{"compound": "SbH₃SO₄F₆", "space_group": "P1̄", "method": "HSE", "calculated smallest valence-to-conduction band separation at the same k-point [eV]": 6.82, "calculated band-gap energy (incl. SOC) [eV]": 6.78, "calculated lowest direct energy gap with spin–orbit effects [eV]": 6.82}
{"compound": "C₁₉H₂₄N₄O₂", "space_group": "P1", "method": "HSE", "calculated smallest valence-to-conduction band separation at the same k-point [eV]": 4.94, "calculated band-gap energy (incl. SOC) [eV]": 4.86}
{"compound": "Ti₂V₄As₃N₃", "space_group": "C2/c", "method": "r²SCAN", "Ti 3d projected DOS at the Fermi level (states/eV per Ti atom)": 0.55, "V 3d projected DOS at the Fermi level (states/eV per V atom)": 0.76, "As 4s projected DOS at the Fermi level (states/eV per As atom)": 0.013, "As 4p projected DOS at the Fermi level (states/eV per As atom)": 0.18, "N 2p projected DOS at the Fermi level (states/eV per N atom)": 0.052}
{"compound": "Ba₇Rh(BO₃)₆", "space_group": "R3̄", "method": "r²SCAN shifted to the HSE06 gap", "n_⊥c (λ = 589 nm)": 2.11, "real part of the refractive index for E ∥ c at 589 nm": 2.52}
{"compound": "Pb4BiO4(PO4)", "space_group": "P-1", "method": "HSE", "calculated band gap E_g [eV]": 3.49}
{"compound": "La₂YAs₃ (lanthanum yttrium arsenide)", "space_group": "P3̄m1", "method": "r²SCAN+rVV10", "reflection dip wavelength λ_dip [nm]": 520, "reflectivity at the dip wavelength [%]": 32}
{"compound": "Sc₅NiAl₄ intermetallic", "space_group": "P4/mmm", "method": "r²SCAN", "unscreened Drude ħω_p [eV]": 3.35, "smallest eigenvalue of the unscreened plasma frequency tensor [eV]": 2.68, "lowest plasmon energy [eV]": 14.46, "quasi-static Q_LSPR (−ε_1/ε_2) at 633 nm": 0.00, "absorptance averaged over the solar spectrum in the opaque limit [%]": 45, "luminous transmittance of a 10 nm thick film [%]": 21}
{"compound": "SrNbF6", "space_group": "C2", "method": "r²SCAN", "density ρ [g/cc]": 3.58}
{"compound": "Rb₃K₂IO₆", "space_group": "C2/m", "method": "r²SCAN shifted to the HSE06 gap", "direct absorption onset at α = 1 μm⁻¹ [eV]": 4.29, "calculated onset energy in excess of the band gap E_g [eV]": 0.84, "direct absorption onset at α = 10 μm⁻¹ [eV]": 5.12, "absorption coefficient at 589 nm from direct transitions [per μm]": 0.00, "maximum theoretical PV efficiency for a 0.5-micrometer-thick absorber (direct absorption only) [%]": 0.0}
{"compound": "UHSI", "space_group": "R3m", "method": "r²SCAN+rVV10", "effective density of states at the valence band edge at room temperature [cm^-3]": 5.6e+20, "separation of the two highest valence bands in the VBM spin channel [eV]": 0.02, "splitting between the highest spin-up and highest spin-down valence states [eV]": 1.29}
{"compound": "AgCuZrSe₃ (silver copper zirconium selenide)", "space_group": "P2₁/m", "method": "r²SCAN", "G [GPa]": 11.7, "Young's modulus (Y) [GPa]": 32.2, "Poisson's ratio": 0.37, "density ρ [g/cc]": 6.32, "bulk modulus (K) [GPa]": 31.5, "universal anisotropy": 12}
{"compound": "HgSnPo", "space_group": "P4/nmm", "method": "r²SCAN+rVV10", "DOS at E_F [per eV per atom]": 0.099}